Computed values

| Crystal | Theory | Spin magnetic moment μS on the gadolinium atom [Bohr magnetons] |
|---|---|---|
| scheelite lithium gadolinium fluoride | DFT-r2SCAN | 6.87 |